Calculated properties

* gas-phase dissociative electron attachment e⁻ + BMe2(SiCl3) → BMe(SiCl3) + CH3⁻: r2SCAN-D4//ωB97X-D3(BJ) (remark: not checked against measurements) thermochemical threshold energy at 0 K 4.16 eV
* amorphous-phase InGaZnO4, O atom (bonded to 2 In and 1 Ga; 2.82 Å from the defect) at an O vacancy holding one H (charge +1; as H on metal; the missing O was bonded to 2 Ga and 1 Zn; nearest metals Ga at 1.8 Å, Zn at 1.8 Å, Ga at 2.9 Å, Zn at 3.8 Å and Ga at 3.9 Å): LAK on r2SCAN geometries (remark: such values missed their lab check; a learned potential made the glass) quadrupole coupling C_Q of ¹⁷O 4.32 MHz
* a-In–Ga–Zn–O with cation ratio In:Ga:Zn = 1:3:2, Ga atom (bonded to 4 O; 3.21 Å from the defect) at interstitial H (charge +1; as a hydroxyl; nearest metals Ga at 2.4 Å, Zn at 2.5 Å, Ga at 2.9 Å, In at 3.0 Å and In at 3.0 Å): HSE06 on r2SCAN geometries (remark: such values missed their lab check; a learned potential made the glass) quadrupole coupling C_Q of ⁷¹Ga 9.9 MHz
* lutetium-doped TiO2 anatase with interstitial hydrogen (1 Lu in place of Ti and 1 H_int in 8 formula units), stress-free monoclinic cell (Cm), most stable ordering examined, axes of the anatase prototype with a ≤ b, constant-strain values for one domain at 0 K: DFT (LDA) (remark: the same calculation in r2SCAN+rVV10 missed its lab check) mean static permittivity 40.3, static permittivity along a 40.6, static permittivity along b 57.5, static permittivity along c 23.0
* gas-phase dissociative ionization e⁻ + GeMe(OH)3 → GeMe(OH)2⁺ + OH + 2 e⁻: PBE0-D3(BJ)//ωB97X-D3(BJ) (remark: not checked against measurements) thermochemical threshold energy at 0 K 11.34 eV
* perovskite YScO3, stress-free, space group Pnma, pseudocubic axes a ≤ b ≤ c: r2SCAN+rVV10 (remark: not checked against measurements) mean bond angle at the anions that join octahedra 139.7 degrees, largest deviation of a cell angle from 90° 3.1 degrees
* hydroxylated α-cristobalite SiO2(101) with 4.9 single silanols per nm², reaction O-H* + SiH(NMe2)3 → O-SiH(NMe2)2* + HNMe2 (first ligand exchange), A = 1.63 nm² per surface cell: RPBE//r2SCAN+rVV10 (remark: not checked against measurements) adsorption energy before reaction (negative if bound) 0.28 eV, reaction energy (from the separated reactants to the separated products) -0.60 eV, reaction energy (from the separated reactants to the separated products, at the best site found) -0.63 eV, reaction energy (from the separated reactants to the adsorbed products, before desorption) -0.12 eV, desorption energy of the gaseous product -0.48 eV
* a-Ga-Zn-O (cation ratio Ga:Zn = 1:2), O atom (bonded to 1 Ga and 3 Zn; 3.90 Å from the defect) at interstitial H (charge +1; as a hydroxyl; nearest metals Ga at 2.4 Å, Zn at 2.5 Å, Zn at 2.5 Å, Zn at 2.6 Å and Zn at 2.8 Å): DFT-r2SCAN (remark: not checked against measurements; a learned potential made the glass; includes a lasting rearrangement of the glass; without the cell's charged background, about 0.2 eV higher per unit of positive charge; with the core hole its sign may differ) initial-state O 1s binding-energy shift (relative to its element's mean in the defect-free film) -0.35 eV, initial-state O 1s binding-energy shift (relative to the same atom without the defect) 0.09 eV
* hexagonal La2O3, V_O, energetically preferred configuration in each charge state: DFT-HSE06 (remark: not checked against measurements) relaxation volume (charge +2, Fermi level at the valence band top) 3.6 Å³, relaxation volume (charge +2, Fermi level at the conduction band bottom) 5.3 Å³, slope of the formation energy with tensile biaxial strain in the (001) plane (charge +2, Fermi level at the valence band top) 12 meV/%, slope of the formation energy with tensile strain under uniaxial stress along [100] (charge +2, Fermi level at the valence band top) 2 meV/%
* CH3OH adsorbed on Ru(10-11): rev-vdW-DF2 zero-point energy change on adsorption 0.05 eV, net Bader charge on the adsorbate 0.03 e, work function change on adsorption (one adsorbate per 0.93 nm²) -0.86 eV, highest harmonic wavenumber of the adsorbate 3549 cm-1
* 4H-SiC(000-1) with bilayer steps and an adsorbed H layer, reaction SiH2(g) + H* → SiH3* (insertion in a surface bond) at a surface Si atom at a step's edge, A = 2.62 nm² per surface cell: rev-vdW-DF2//r2SCAN+rVV10 (remark: not checked against measurements) activation barrier (from the adsorbed state) 0.23 eV, reverse barrier 1.54 eV
* ZrO2 in the polar orthorhombic Pca2_1 structure doped with Ge at 3.12% of cation sites and containing uncompensated O vacancies at 3.12% of O sites, stress-free, one Zr31GeO62 SQS, monodomain, 1 = long axis, 3 = polarization direction with fluorite as the nonpolar reference: r2SCAN+rVV10 (remark: not checked against measurements) elastic constant C44 82 GPa, elastic constant C55 82 GPa, elastic constant C66 111 GPa
* Ni2Si in Pnma, #62, interstitial O diffusion, O adjacent to 1 Si and 2 Ni at the highest saddle for diffusion parallel to the (001) plane: DFT-r2SCAN (remark: rough, from a coarse k-mesh) relaxation volume 12.0 Å³
* N2/fluorinated w-ZnO(10-10) (11.9 F nm⁻²), adsorbed without dissociation, 0.75/nm²: rev-vdW-DF2//r2SCAN+rVV10 (remark: not checked against measurements; the surface is metastable, as it has a lower form) adsorption energy (negative if bound) -0.12 eV
* β-Si3N4, Ta_Si, μ_tot(q = 0) = 1 μB, μ_tot(q = -1) = 0 μB: DD-r2SCAN (remark: the spin is unsure; a lower electronic state was found; such values missed their lab check) relaxation energy (charge 0, from the geometry of charge -1) 1.29 eV, Huang Rhys factor (charge 0, from the geometry of charge -1) 29, effective phonon energy (charge 0, along the 0/-1 configuration coordinate) 39 meV, relaxation energy (charge -1, from the geometry of charge 0) 1.02 eV, Huang Rhys factor (charge -1, from the geometry of charge 0) 24, effective phonon energy (charge -1, along the 0/-1 configuration coordinate) 37 meV
* gaseous SiHFBr2, name: dibromofluorosilane: binary-encounter-Bethe (BEB) theory on Hartree-Fock orbitals with an ωB97M-V threshold (remark: not checked against measurements) electron-impact ionization rate coefficient (Maxwellian electrons, kT = 2 eV) 2e-16 m³/s, electron-impact ionization rate coefficient (Maxwellian electrons, kT = 3 eV) 1.9e-15 m³/s, electron-impact ionization rate coefficient (Maxwellian electrons, kT = 5 eV) 1.4e-14 m³/s, electron-impact ionization rate coefficient (Maxwellian electrons, kT = 10 eV) 7.7e-14 m³/s
* a free-standing (110) film of 10 cation layers cut from rock salt (Fm-3m) MgO, 2×2 cell, with 7 H2O taken up on each face per 50 Å² cell: one-shot HSE06 on r2SCAN+rVV10 orbitals and geometries (remark: not checked against measurements; some molecules are loosely bound and turn easily; sensitive to the arrangement of H; the k-mesh can miss a band edge) ionisation energy (mean of both faces) 7.87 eV, electron affinity (mean of both faces) 1.33 eV, calculated band gap (counting any surface states) 6.53 eV
* electron ionization of gaseous MgBr(OH) with neutral loss of MgBr to leave OH⁺ and 2 free electrons: CCSD(T)//ωB97X-D3(BJ) (remark: not checked against measurements) thermochemical threshold energy at 0 K 17.63 eV
* O vacancy in amorphous In–Ga–Zn–O with a cation ratio In:Ga:Zn of 4:2:3, realization no. 6 of the 168-atom cell: HSE06 (relaxed in HSE06) (remark: a learned potential made the glass; not checked against measurements; the RPA puts such levels lower in energy; corrected for the glass's own relaxation) transition level below conduction band (+2/0, between each charge's most stable site) -0.17 eV
* Ga dangling bond (backed by three N) with added F near the interface of SiO2 on the polar faces of Al0.25Ga0.75N, in Al0.25Ga0.75N, 0.6 Å from the metal-polar Al0.25Ga0.75N(0001)/SiO2 interface (no. 1): DFT-HSE06 (remark: one site in one model; the passivant also bonds to other atoms) net spin moment (charge state 0) 0.00 μB, length of the F atom's shortest bond, to Ga (charge state 0) 1.993 Å, intrinsic atomic orbital (IAO) charge of the F atom (charge state 0) -0.48 e
* the reaction AlH2(N(CH3)2)* → AlH(N(CH3)2)* + H* on Al-terminated Al3Ti(110): r2SCAN+rVV10//rev-vdW-DF2 (remark: this method puts whole depositions too far uphill) reaction energy (each species adsorbed separately) 0.05 eV
* GaAs (F-43m) with Sn on 3.7% of the Ga sites (8.1×10²⁰ cm⁻³), periodic array of neutral dopants, at the undoped r2SCAN lattice, no spin-orbit coupling: HSE06 on r2SCAN geometries (remark: this method missed its lab check; the sampled k-points may miss some valleys) Fermi level above the valence band edge 2.013 eV, rise of the absorption edge 0.742 eV, optical effective mass of the electrons 0.206 m_e, unscreened plasma energy 2.34 eV
* the aqueous cleavage of the Si-N bond of Si(OSiH3)2(NH2)-NHSiH3 (a cluster model of silicon oxynitride) by HF2⁻, 3 further explicit waters, etchant at 1 mol/L, associative path: ωB97M-V/C-PCM//B3LYP-D4 (remark: this method missed its lab check; probably overstates the barrier, as another protonated group would leave first; ωB97M-V's Si-N barriers are far below those from measured etch rates) Gibbs energy barrier at 25 °C (largest rise from the reactants or any minimum reached first) 56.2 kJ/mol, log10 of the Eyring rate per bond in s⁻¹ (25 °C, 1 mol/L of etchant) 2.9
* unsupported (112) thin film of I41/amd anatase TiO2 with a thickness of 6 metal-atom layers, NH-for-O exchange at a coverage of 1 per 29 Å² on each surface: r2SCAN+rVV10 (remark: not checked against measurements; sensitive to the arrangement of H; the k-mesh can miss a band edge) electron affinity (from the bulk band edge, mean of both faces) 4.64 eV